Computed values

One N2 molecule in amorphous-phase La$_{2}$Si$_{2}$O$_{7}$ (at one cell's bottleneck, in a ring of 4 La, 1 Si and 5 O atoms, centred 0.95 Å from the nearest atom of the undisturbed glass, closest contact N to O 2.40 Å, at the transition state) was studied in r²SCAN+rVV10 (remark: a learned potential made the glass; bonds of the glass change; a lower path may be missing), where its highest harmonic vibrational wavenumber of the guest in the rigid glass equals 2370 1/cm, its 2nd highest harmonic eigenfrequency of the guest with the glass immobilised equals 350 1/cm, its 3rd highest harmonic frequency of the guest (host atoms fixed) equals 290 1/cm, its harmonic vibrational frequency of the guest's 4th highest mode with the glass atoms frozen equals 270 1/cm and its harmonic vibrational frequency of the guest's 5th highest mode with the glass atoms frozen equals 250 1/cm.

One Ar atom in Si-rich a-SiN:H with 13 at.% H (Si$_{52}$N$_{56}$H$_{16}$ model) (solute at rest in its lowest-energy site in one amorphous cell, centred 2.39 Å from the nearest atom of the solute-free host, minimum solute–host separation r(Ar–H) = 2.58 Å) was studied in r²SCAN+rVV10 (remark: the glass is a bond-switching model), where its highest harmonic vibrational wavenumber of the guest in the rigid glass equals 140 1/cm, its 2nd highest harmonic eigenfrequency of the guest with the glass immobilised equals 50 1/cm and its 3rd highest harmonic frequency of the guest (host atoms fixed) equals 40 1/cm.